* elementary step Al(CH3)3* → Al(CH3)2* + CH3* on Al3Sc(111) (Al/Sc termination) precovered with 4.3 N(CH3)2 per nm², periodic surface cell of 1.16 square nanometres: harmonic transition-state theory on rev-vdW-DF2 (remark: this method missed its lab check on clean surfaces' barriers; the surface itself rearranges; the saddle has no imaginary mode on a rigid slab; the layer rearranges into a higher form than its reference, and a lower one may exist; the barrier may be too low, as DFT didn't follow the whole path) log10 of the forward rate constant in s⁻¹ (200 °C) -1.2, log10 of the forward rate constant in s⁻¹ (300 °C) 1.1, log10 of the forward rate constant in s⁻¹ (400 °C) 2.7
* TaN(100) (cubic, clean, distorted), C atom (bonded to H, 2 C and Pt) of intact adsorbed Pt(MeCp)Me3, coverage = 0.65/nm2: r²SCAN+rVV10 (remark: the thin slab distorts; the surface is metastable, as it has a lower form; partly dissociated, with a bond stretched by over 18%) bond length C-H 1.09 Å, shortest bond length C-C 1.40 Å, longest bond length C-C 1.45 Å, bond length C-Pt 2.40 Å, height above the adsorbate-free surface's top heavy atom 3.4 Å
* phosphosilicate glass with one P to eight Si (modelled as Si32P4O74), reaction P=O + H2 → P(H)-OH of one molecule with one P=O bond, at one 1.45 Å bond picked as typical, with the attacked P bonded to O at 1.45, O at 1.57, O at 1.58 and O at 1.58 Å, and the double bond's O to 1 P: rev-vdW-DF2 on r²SCAN+rVV10 geometries (remark: barely checked against measurements; the glass is a bond-switching model; probably about 0.2 eV too low, to judge by coupled cluster on molecules) transition-state energy (relative to the free gas and the empty glass) 2.10 eV, activation barrier (from the molecule's lowest state beside the bond) 2.20 eV
* wurtzite GaN (space group P63mc), Fe on Ga's site next to P on N's site, charge 0, spin 5/2, about C3v symmetry, nucleus: Fe with 3 N at 1.95 Å and 1 P at 2.25 Å, part of the defect and with the most spin: PBEsol on HSE06 geometries net spin on the atom (in its Voronoi cell) 3.668 electrons
* the aqueous oxidation of the Ge-Si bond of GeH2F-SiH3 (a cluster model of SiGe) by H2O2, 3 further explicit waters, etchant at 1 mol/L, multistep oxidation: ωB97M-V/C-PCM//B3LYP-D4 (remark: this method missed its lab check; ωB97M-V's barriers for Ge and SiGe are far above those from measured etch rates) Gibbs energy barrier at 25 °C (largest rise from the reactants or any minimum reached first) 111.5 kJ/mol, log10 of the Eyring rate per bond in s⁻¹ (25 °C, 1 mol/L of etchant) -6.7
* cubic GaP, Ga-site Hf (Hf(Ga)), minimum-energy configuration at every charge state: DD-r²SCAN (remark: not checked against measurements) relaxation volume (charge 0) 11.7 Å³, slope of the formation energy with tensile biaxial strain in the (001) plane (charge 0, minimum over orientations) -86 meV/%, slope of the formation energy with tensile biaxial strain in the (001) plane (charge 0, maximum over orientations) -56 meV/%, slope of the formation energy with tensile strain under uniaxial stress along [110] (charge 0, minimum over orientations) -42 meV/%, slope of the formation energy with tensile strain under uniaxial stress along [110] (charge 0, maximum over orientations) -27 meV/%
* reaction Al(CH3)3* → Al(CH3)2* + CH3* on the Al/Co termination of CoAl(110) precovered by CH3 at 6.6 per nm², periodic surface cell of 0.91 square nanometres: r²SCAN+rVV10//rev-vdW-DF2 (remark: this method puts whole depositions too far uphill; the layer rearranges into a higher form than its reference, and a lower one may exist; an adsorbed state may be short-lived; the slab's lower magnetic state isn't used) reaction energy (each species adsorbed separately) 0.00 eV
* β-Ga2O3 (space group No. 12), technetium-for-gallium substitution, charge +2, spin 1, on the Ga site with 6 O at a mean 2.00 Å, about C1 symmetry, nucleus: Ga with 6 O at 1.91 to 2.16 Å, 3.14 Å from the atom with the most spin: PBEsol on HSE06 geometries quadrupole coupling eQVzz/h of ⁶⁹Ga 13.2 MHz, net spin on the atom (in its Voronoi cell) 0.012 electrons